Calculated properties

HSE06@PBE run on SnSi9 (I-4) finished: computed lowest direct bandgap = 1.764 eV
DFT (r2SCAN) run on In5N6Sc (P31m, trigonal) finished: computed lowest direct bandgap = 1.113 eV